Calculated properties

formula	space group	functional	result
Ru5Ir3Ag2	Cmmm	PET-OMat-S (machine-learned potential)	shear modulus (VRH average) 109.4 GPa; Young's modulus E in the Hill approximation 283.9 GPa; ν (Hill average) 0.298; longitudinal acoustic velocity (polycrystalline average) 5.092 km s⁻¹; transverse sound velocity v_t of the polycrystalline aggregate 2.733 km s⁻¹; elastic Debye temperature θ_D 370.8 K
tetragonal Zn3SeTe2	I-4m2	SevenNet-0 (machine-learned potential)	shear modulus (VRH average) 16.76 GPa; Young's modulus E in the Hill approximation 44.86 GPa; elastic tensor component C11 72.28 GPa; elastic tensor component C12 26.47 GPa; elastic tensor component C13 39.40 GPa; elastic tensor component C33 62.02 GPa